First-principles data

## InGaZnO$_{4}$ in a low-density amorphous state at 4.75 g/cm³, Zn atom (bonded to 4 O; 2.69 Å from the defect) at an O vacancy holding one H (charge -1; as H on metal; the missing O was bonded to 2 In and 1 Ga; nearest metals Ga at 1.8 Å, In at 2.2 Å, Zn at 2.7 Å, Ga at 3.0 Å and In at 3.2 Å)
r²SCAN results
remark: not checked against measurements; a learned potential made the glass; it may ionize in a larger cell; metals trap two of the electrons, and in HSE06 such forms are almost never as stable as charge +1; without the cell's charged background, about 0.2 eV higher per unit of positive charge; with the core hole its sign may differ
ΔE$_{B}$(Zn 1s, initial state) with respect to the pristine-film Zn average: -0.45 eV
Zn 1s binding energy shift without final-state effects, relative to the same atom in the absence of the defect: 0.19 eV

## bimolecular oxidative-addition reaction between Rh(CH$_{2}$CHCH$_{2}$)(CO)$_{2}$(g) and SiH$_{2}$Cl$_{2}$(g) producing Rh(CH$_{2}$CHCH$_{2}$)(SiH$_{2}$Cl)Cl(CO)$_{2}$(g)
transition-state theory with Eckart tunneling on PBE0-D3(BJ)//ωB97X-D3(BJ) results
remark: the same calculation in ωB97M-V missed its lab check on rates; may be far slower at low pressure
decadic logarithm of the reaction rate constant in cm³ per molecule per second at 100 °C in the high-pressure limit: -25.0
decadic logarithm of the reaction rate constant in cm³ per molecule per second at 200 °C in the high-pressure limit: -23.0
decadic logarithm of the reaction rate constant in cm³ per molecule per second at 300 °C in the high-pressure limit: -21.6
decadic logarithm of the reaction rate constant in cm³ per molecule per second at 400 °C in the high-pressure limit: -20.7